Computed values

Formula & Symmetry & Theory & Result \\
\hline
orthorhombic HfFeGa₂ & Pnma & r2SCAN & mean Bader basin volume (Hf) 14.9 Å³; mean Bader basin volume (Fe) 13.5 Å³; mean Bader basin volume (Ga) 16.6 Å³ \\
monoclinic CaV₂O₂F₈ & C2/m & r²SCAN+rVV10 & mean Bader basin volume (Ca) 11.7 Å³; mean Bader basin volume (V) 6.4 Å³; mean Bader basin volume (O) 17.3 Å³; mean Bader basin volume (F) 14.0 Å³ \\